First-principles data

compound  symmetry  system  functional  remark  result
(100) surface of Si$_{0.5}$Ge$_{0.5}$ whose dimers each carry OH on silicon and H on germanium, on alternate sides of the row  -  etch step (*Ge)(*GeH)(*Si)Si(OH) + H2O(g) → (*Ge)(*GeH)Si(OH)2 + *SiH (H2O breaking the Si-Si back bond), attack on the 2.36 Å bond of Si, initial distances to O, Si, Ge and Ge of 1.66, 2.36, 2.40 and 2.47 Å respectively, 1.22 nm² slab cell  r²SCAN+rVV10  not checked against measurements; one random arrangement of the alloy  pre-reaction adsorption energy (negative = favorable) -0.69 eV; reaction energy from separated reactants to product -0.65 eV
bare (110) face of tungsten  -  MoCl5 adsorbed on a full inhibitor layer of butyltrihydroxysilane (bound by Si(nBu)(OH)3 → SiC4H11O3* + ½ H2; 5.4 per nm²), less one molecule per cell,, in-plane cell area 1.48 nm²  r²SCAN+rVV10  the adsorbed precursor is ionized, so this holds only at about one per cell; the reference layer relaxed to a lower form  nearest-neighbour distance from the molecule's Cl to inhibitor H 2.11 angstrom; height of the precursor Mo atom above the topmost heavy atom of the undisturbed layer -0.2 angstrom; Q$_{Bader}$(adsorbate) -1.02 e
electron-induced cleavage of a free SiF$_2$(NH$_2$) molecule into neutral SiF$_2$, the NH$_2$⁺ fragment ion and 2 outgoing electrons  -  -  B2GP-PLYP-D3(BJ)//ωB97X-D3(BJ)  not checked against measurements  thermochemical threshold E$_{th}$(0 K) 13.66 eV
the reaction SiCl3OH* → SiCl3* + OH* on Si-terminated tetragonal MoSi2(112)  -  -  harmonic transition-state theory on RPBE//rev-vdW-DF2  -  base-10 logarithm of the per-site reverse rate constant in s⁻¹ at 300 °C and unit coverages -6.3; log10 of the reactive sticking coefficient at 300 °C -15.8
non-crystalline In–Ga–Zn oxide with [In]:[Ga]:[Zn] = 1:1:4  -  Zn atom (bonded to 4 O; 2.49 Å from the defect) at interstitial H (charge +1; as a hydroxyl; nearest metals Zn at 2.5 Å, Zn at 2.5 Å, Zn at 2.6 Å, Zn at 2.7 Å and Ga at 3.2 Å)  DFT (r2SCAN)  not checked against measurements; a learned potential made the glass; without the cell's charged background, about 0.2 eV higher per unit of positive charge; with the core hole its sign may differ  initial-state ΔBE(Zn 1s) vs. the Zn mean in the defect-free film -0.11 eV; initial-state contribution to the Zn 1s binding energy shift, referenced to the same atom with no defect present 0.30 eV
[FeF$_5$(H$_2$O)]²⁻(aq)  -  high-spin octahedral, S = 5/2  B3LYP-D4/C-PCM with no outer waters  -  shortest bond distance d(Fe–F) 1.916 angstrom; longest bonded Fe–F distance 1.951 angstrom; Fe–OH2 bond length 2.314 angstrom
amorphous In-Ga-Zn oxide (In:Ga:Zn = 1:3:6)  -  Zn atom (bonded to 4 O and 1 H; to 4 O without the defect; 1.83 Å from the defect) at an O vacancy holding one H (charge -1; as H on metal; the missing O was bonded to 1 In and 2 Zn; nearest metals Zn at 1.8 Å, In at 2.1 Å, Zn at 2.8 Å, Zn at 2.8 Å and Zn at 3.0 Å)  DFT (r2SCAN)  such values missed their lab check; a learned potential made the glass; it may ionize in a larger cell; metals trap two of the electrons, and in HSE06 such forms are almost never as stable as charge +1  ⁶⁷Zn NQCC (C_Q) -10.9 MHz; η$_Q$ 0.57
ZB AlN containing 8.33% magnesium and 8.33% hafnium (cation basis)  -  fully relaxed, single Al$_{40}$Mg$_4$Hf$_4$N$_{48}$ SQS  DFT (PBEsol)  not checked against measurements  relative energy (wurtzite phase = 0) 49.9 meV per formula unit
In-Ga-O in the amorphous phase (In:Ga at. ratio 1:1)  -  O atom (bonded to 2 In and 1 Ga; 2.81 Å from the defect) at an O vacancy (charge +2; the missing O was bonded to 1 In and 3 Ga; nearest metals In at 2.0 Å, Ga at 2.3 Å, Ga at 2.5 Å, Ga at 2.6 Å and Ga at 2.9 Å)  DFT (r2SCAN)  such values missed their lab check; a learned potential made the glass  NQCC C_Q for ¹⁷O 6.04 MHz; η$_Q$ 0.11
β-Si3N4  P63/m  C on Si's site next to O on N's site, charge 0, spin 1/2, on the N site with 3 Si at a mean 1.73 Å, about Cs symmetry, nucleus: C with 3 N at 1.44 to 1.46 Å, part of the defect and with the most spin  DD-PBE0 on HSE06 geometries  -  ¹³C Fermi contact term a 202 MHz; axial component b of the carbon-13 hyperfine tensor (A∥ = a + 2b) 74.6 MHz; spin density integrated over the atom's Voronoi cell 0.644 electrons
gas-phase DEA reaction e⁻ + LaS → La + S⁻  -  -  B2GP-PLYP-D3(BJ)//ωB97X-D3(BJ)  not checked against measurements; includes a large, rough spin-orbit shift; spin-contaminated; an atom's spin-orbit lowering may be too small  thermochemical threshold E$_{th}$(0 K) 3.89 eV
gas-phase reaction SiF4(NH3) → SiF4 + NH3  -  -  a collision-limit estimate on PBE0-D3(BJ)  not checked against measurements; at the collision or kT/h limit  upper bound on log10(k∞/s⁻¹) at 200 °C 13.0